DFT results

We ran r2SCAN+SOC on a neutral vacant La site (Va_La) in LaYGa₂ (space group #123) (32 atoms/cell) and found that its density of states within about 0.4 eV of the Fermi energy is 0.538 states/eV per atom.